Crystal	Space group	Case	Method	Remark	Result
Cd3Zn2Se4Te	R3m	-	PET-OMAD-S+D3(BJ) (machine-learned potential)	-	bulk modulus K 56 GPa
Hg2Cd2S3Te	P4mm	-	MACE-MPA-0 (machine-learned potential)	-	G_VRH 12.85 GPa; Young's modulus (Voigt–Reuss–Hill average) 35.44 GPa; elastic stiffness c11 92.40 GPa; elastic stiffness c12 42.58 GPa; elastic stiffness c13 34.80 GPa; elastic stiffness c33 52.75 GPa
tetragonal AgSn5Sb4	#139	-	PET-OMat-S (machine-learned potential)	-	enthalpy of formation 0.04 eV per atom
monoclinic RhCoNi2Cu2	#8	-	HISS	-	magnetic moment per atom 0.78 μB/atom
hexagonal Mn5Co	#189	+4.5% shear strain between [0001] and [11-20]	DFT-r2SCAN	-	average DOS within approximately ±0.2 eV of the Fermi level 1.245 states/eV per atom; E_strained − E_unstrained 9.453 meV/atom; τ_shear 6.291 GPa
triclinic C18H4Cl4As4S4	#2	-3% uniaxial strain along [001]	HSE06+D3(BJ)	doubtful	harmonic mean of the directional hole effective masses 2.341 mₑ
SnSi6C2Ge5	R3m	-	DFT-r2SCAN	-	a-axis length 3.763 Å; unit-cell parameter c 64.76 Å; crystal density 4.229 g cm⁻³; avg. NN distance r_NN 2.202 Å; distance from silicon to the closest atom in its first coordination shell 1.885 Å; longest Si bond length in the first coordination shell 2.389 Å
tetragonal ordered Mo3Sn0.5Si0.5	#123	-	DFT-HSE06	-	calculated VBM–CBM gap 0.00 eV
monoclinic Cu4Ag2Al9	#12	-	DFT-PBEsol	-	average DOS within approximately ±0.4 eV of the Fermi level 0.325 states/eV per atom
Hf3Mn2Co2	C2/m	-	DFT-r2SCAN	-	magnetic moment per atom 1.17 μB/atom
rhombohedral KAg3S2	#166	-	MACE-MPA-0 (machine-learned potential)	-	enthalpy of formation -0.25 eV per atom
tetragonal Sc4CGa2	#139	-	SevenNet-0 (machine-learned potential)	-	bulk modulus K 67 GPa